At the transition-state theory on rev-vdW-DF2//r2SCAN+rVV10 level, the reaction HfCp2Me2 → Hf(C5H5)2Me* + Me* (HfCp2Me2 = bis(cyclopentadienyl)dimethylhafnium) at a full inhibitor layer of acetylacetone (enol) (bound by Hacac → C5H7O2* + ½ H2; 2.7 per nm²), less one molecule per cell, on clean W(110) surface (1.48 nm² slab cell, gas phase at 10 Pa) (remark: not checked against measurements; no saddle was found; the product can fall back, so it assumes a further step that takes 1 s; the products lie above the transition state; with estimated vibrations) shows a log10(r_net / s⁻¹) per site at 150 °C, competing reactions neglected of -11.4, a log10(r_net / s⁻¹) per site at 250 °C, competing reactions neglected of -9.3 and a log10(r_net / s⁻¹) per site at 350 °C, competing reactions neglected of -9.9.
At the transition-state theory on optB88-vdW//r2SCAN+rVV10 level, the reaction [C3H7O]* + Hf(NMe2)4 → NMe2* + [C3H7O]Hf(NMe2)3 (Hf(NMe2)4 = tetrakis(dimethylamido)hafnium) at a full inhibitor layer of isopropanol (bound by iPrOH → C3H7O* + ½ H2; 3.8 per nm²) on clean Ru(0001) surface (1.57 nm² slab cell, gas phase at 10 Pa) (remark: not checked against measurements; from a constrained structure, not a true saddle; the separated products may be too high; the top may be a constrained point on the way into the layer; with estimated vibrations) shows a log10(r_net / s⁻¹) per site at 150 °C, competing reactions neglected of -13.0, a log10(r_net / s⁻¹) per site at 250 °C, competing reactions neglected of -11.8 and a log10(r_net / s⁻¹) per site at 350 °C, competing reactions neglected of -10.9.
According to transition-state theory on r2SCAN+rVV10, the reaction [C5H7O2]* + MoO2Cl2 → Cl* + [C5H7O2]MoO2Cl* at a full inhibitor layer of acetylacetone (enol) (bound by Hacac → C5H7O2* + H*; 0.7 per nm²) on a-SiO2 slab with 4.1 surface OH per nm² (1.45 nm² slab cell, gas phase at 10 Pa) (remark: not checked against measurements; one patch of a glass that a learned potential made; the product can fall back, so it assumes a further step that takes 1 s; the slab has a lower form; with estimated vibrations) has a log10(r_net / s⁻¹) per site at 250 °C, competing reactions neglected of -19.0, a log10(r_net / s⁻¹) per site at 400 °C, competing reactions neglected of -17.8 and a log10(r_net / s⁻¹) per site at 550 °C, competing reactions neglected of -17.0.
According to transition-state theory on r2SCAN+rVV10, the reaction [C6H6N]* + WCl5 → Cl* + [C6H6N]WCl4 at a full inhibitor layer of aniline (bound by aniline + OH* → C6H6N* + H2O; 4.5 per nm²), less one molecule per cell, on a-Al2O3 slab with 7.2 surface OH per nm² (1.11 nm² slab cell, gas phase at 10 Pa) (remark: not checked against measurements; one patch of a glass that a learned potential made; the slab has a lower form; with estimated vibrations) has a log10(r_net / s⁻¹) per site at 250 °C, competing reactions neglected of -1.5, a log10(r_net / s⁻¹) per site at 400 °C, competing reactions neglected of -1.7 and a log10(r_net / s⁻¹) per site at 550 °C, competing reactions neglected of -1.7.
According to transition-state theory on ωB97M-V//r2SCAN+rVV10, the reaction [C2H3O2]* + Ru(dmpd)2 → dmpd* + [C2H3O2]Ru(dmpd) (Ru(dmpd)2 = bis(2,4-dimethylpentadienyl)ruthenium) at a full inhibitor layer of acetic acid (bound by AcOH + NH2* → C2H3O2* + NH3; 4.3 per nm²) on a-Si3N4 with 4.3 NH2/nm² and 4.3 NH/nm² (1.16 nm² slab cell, gas phase at 10 Pa) (remark: not checked against measurements; from a constrained structure, not a true saddle; its edge-sharing tetrahedra may be unusually reactive; one patch of a glass that a learned potential made; the final products' energy is unknown; the slab has a lower form; with estimated vibrations) has a log10(r_net / s⁻¹) per site at 150 °C, competing reactions neglected of -58.1, a log10(r_net / s⁻¹) per site at 250 °C, competing reactions neglected of -47.4 and a log10(r_net / s⁻¹) per site at 350 °C, competing reactions neglected of -40.1.
At the transition-state theory on r2SCAN+rVV10 level, the reaction EtI → I* + C2H5* (EtI = iodoethane) on amorphous HfO2 with 6.7 OH per nm² (1.19 nm² cell, gas at 10 Pa) (remark: this method missed its lab check on sticking probabilities; one patch of a glass that a learned potential made; the product can fall back, so it assumes a further step that takes 1 s; with estimated vibrations) shows a log10(r_net / s⁻¹) per site at 150 °C, competing reactions neglected of -3.0, a log10(r_net / s⁻¹) per site at 250 °C, competing reactions neglected of -2.4, a log10(r_net / s⁻¹) per site at 350 °C, competing reactions neglected of -2.1 and a log10(r_net / s⁻¹) per site at 450 °C, competing reactions neglected of -3.1.